First-principles data

* Pb2CsI4Cl (I4/mcm, no. 140): HSE06 hybrid DFT calculated direct band gap 3.50 eV
* NbFeCo (Cmcm): r2SCAN meta-GGA theoretical density 8.51 g/cc, energy relative to competing phases 84 meV per atom, E_coh 5.34 eV/atom, DOS at the Fermi level 0.96 per eV per atom
* AlCuS2 (F-43m, no. 216): HSE06 hybrid DFT calculated E_gap 0.41 eV [observed: AlCuS2 (chalcopyrite, I-42d): band gap = 3.5 eV (direct)]
* W5TaB2H (Amm2, no. 38): r2SCAN meta-GGA E_form -0.17 eV/atom
* NbLi4RbO5 (P-1, no. 2): r2SCAN meta-GGA cell volume per atom 11.1 A^3/atom
* chalcopyrite CdSiSb2: r2SCAN+rVV10 theoretical density 5.33 g/cc, energy relative to competing phases 79 meV per atom, E_coh 2.90 eV/atom
* TiFe3KO7 (P312, no. 149): r2SCAN+U theoretical density 3.80 g/cc
* Zn3H2Cl4 (C222, no. 21): r2SCAN meta-GGA magnetic moment per atom 0.00 μ_B/atom